MEAM (force field) run on CuPt3 (Pmmm), at 7.5 gigapascals finished: volume = 14.0 Å³/atom
LAK run on GeSSe, sheet, -1.5% biaxial strain in its plane finished: calculated band gap = 0.65 eV
PBEsol run on YLaMgO4 (I4mm) finished: volume = 12.6 Å³/atom
MACE-MPA-0 (machine-learned potential) run on MgZnO2 (P4mm) finished: volume = 9.9 Å³/atom
optB88-vdW run on SrGa2H2 (P-3m1) finished: density of states within about 0.2 eV of the Fermi level = 0.049 states/eV per atom
PET-OMat-S (machine-learned potential) run on CuCoAl2 (Fm-3m) finished: formation energy = -0.37 eV/atom
vdW-DF-cx run on BiAsS2 (P3m1), same cell size and shape as BiAsSe2 finished: calculated band gap = 0.00 eV
PBE run on CuPbOS (Pmmm) finished: density of states within about 0.2 eV of the Fermi level = 0.385 states/eV per atom, mean Fermi velocity = 4.791 10⁵ m/s
LDA run on InAsO4 (P3_121), +2.4% isotropic strain within the (0001) plane finished: calculated band gap = 2.28 eV
PET-MAD-S 1.6 (machine-learned potential) run on Zn2ScS3F (P-6m2) finished: shear modulus (Hill average) = 13.12 GPa, Young's modulus (Hill average) = 37.85 GPa, elastic constant C11 = 160.7 GPa, elastic constant C12 = 121.5 GPa, elastic constant C13 = 58.30 GPa, elastic constant C33 = 190.8 GPa
PET-MAD-S 1.6 (machine-learned potential) run on V2Ti2Si3Ge (Pmm2) (remark: without LO-TO splitting) finished: highest zone-center phonon = 432 cm-1
PBE run on WTa2Hf3N6 (P-6) finished: lattice constant a = 5.278 Å, lattice constant c = 5.922 Å, density = 13.54 g/cm³, mean distance to the nearest neighbour = 2.138 Å, shortest distance from Ta to its first shell of neighbours = 2.182 Å, longest distance from Ta to its first shell of neighbours = 2.196 Å